With PBEsol, we obtain for Hf4SnPN2 [P-6m2] a bulk modulus B of 180 GPa.
Calculations on NbMnFe [Imma] with HSE06 yield a bulk modulus B of 257 GPa.